Computed values

S in place of one Ru atom 4.2 Å below the Ru(0001) surface by rev-vdW-DF2 -> vertical position of S above the clean surface's outermost atoms -4.63 Å, S offset from the lattice site 0.44 Å, closest sulfur–ruthenium contact distance 2.35 Å, net charge on sulfur (Bader partitioning) -0.46 e, maximal displacement magnitude among host atoms 0.07 Å
activated complex for sulfur diffusion into the (111) face of NiSi terminated by nickel and silicon, axes b < a < c, 1.3 S atoms/nm², between its most stable site on the surface and that up to 2.15 Å deep by rev-vdW-DF2 (remark: the saddle leads to a state with a displaced host atom) -> vertical position of S above the clean surface's outermost atoms -2.29 Å, closest sulfur–silicon contact distance 2.10 Å, closest sulfur–nickel contact distance 2.10 Å, net charge on sulfur (Bader partitioning) -1.00 e
S substituting for one W atom at a depth of 3.1 Å in Si-terminated tetragonal WSi2(112), S relaxes off the site by rev-vdW-DF2 -> vertical position of S above the clean surface's outermost atoms -2.35 Å, S offset from the lattice site 0.95 Å, closest sulfur–silicon contact distance 2.24 Å, closest sulfur–tungsten contact distance 2.53 Å, net charge on sulfur (Bader partitioning) -1.22 e, maximal displacement magnitude among host atoms 0.46 Å
S_Co in CoSi2(111) (Si-terminated, site depth 0.7 Å), S relaxes off the site by rev-vdW-DF2 -> vertical position of S above the clean surface's outermost atoms 1.19 Å, S offset from the lattice site 1.88 Å, closest sulfur–silicon contact distance 2.39 Å, net charge on sulfur (Bader partitioning) -0.99 e, maximal displacement magnitude among host atoms 0.10 Å
substitutional S at a site 1.8 Å below the Cu(100) surface by rev-vdW-DF2 (remark: metastable, as the impurity lies over 1 eV lower away from the site) -> vertical position of S above the clean surface's outermost atoms -1.01 Å, S offset from the lattice site 0.74 Å, closest sulfur–copper contact distance 2.27 Å, net charge on sulfur (Bader partitioning) -0.61 e, maximal displacement magnitude among host atoms 0.21 Å
adsorbed S atom on IrAl(110) with mixed Al–Ir termination, 2.0 S atoms/nm², most stable site by rev-vdW-DF2 -> vertical position of S above the clean surface's outermost atoms 1.58 Å, closest sulfur–aluminum contact distance 2.26 Å, closest sulfur–iridium contact distance 2.42 Å, net charge on sulfur (Bader partitioning) -0.74 e
S_Ni in NiSi2(111) (Si-terminated, site depth 3.8 Å), S relaxes off the site by rev-vdW-DF2 -> vertical position of S above the clean surface's outermost atoms -2.91 Å, S offset from the lattice site 0.90 Å, closest sulfur–silicon contact distance 2.21 Å, net charge on sulfur (Bader partitioning) -1.27 e, maximal displacement magnitude among host atoms 0.73 Å